Simulation summary

With MS1, we obtain for InAu3Sn (Pmmn) (remark: doubtful: it includes the strain energy of another functional's geometry) a formation energy from the elements of -0.20 eV/atom.

Calculations on MgHgZnTe3 (Cm) with r2SCAN yield a formation energy from the elements of -0.59 eV/atom.

Calculations on tetragonal La8Zn (I4/mmm) with vdW-DF (remark: doubtful: it includes the strain energy of another functional's geometry) yield a formation energy from the elements of 0.03 eV/atom.

Calculations on CdSnO3 (R3c) with MACE-MPA-0 (machine-learned potential) yield a formation energy from the elements of -1.56 eV/atom.

With SevenNet-0 (machine-learned potential), we obtain for cubic MgHfNiCu (F-43m) a formation energy from the elements of -0.27 eV/atom.

With HSE06, we obtain for monoclinic Ba4Ca5Se3Te6 (C2) a formation energy from the elements of -1.98 eV/atom.

Calculations on rhombohedral Hf6Nb6SnSi3 (R-3) with r2SCAN yield a formation energy from the elements of -0.31 eV/atom.

Calculations on triclinic BaBi2F12 (P-1) with rVV10 yield a formation energy from the elements of -2.39 eV/atom.